DFT results

LDA run on Hg5Se5TeZn in #25 finished: ΔH_f = -0.2 eV/atom
AM05 run on Ag4SnSr in #216 finished: cell volume per atom = 21 Å³/atom